First-principles data

With r²SCAN+rVV10, we obtain for the reaction C2H2(g) → C2H2* (addition to dangling bonds; one C atom bonds to each site) at two top atoms that face each other across a trough (bare C and bare C) on otherwise H-terminated diamond (110) surface (A = 1.07 nm² per surface cell) a C–C interatomic distance in the product geometry, shorter of the two new bonds of 1.51 Å and a larger of the two new C–C bond distances in the product structure of 1.51 Å.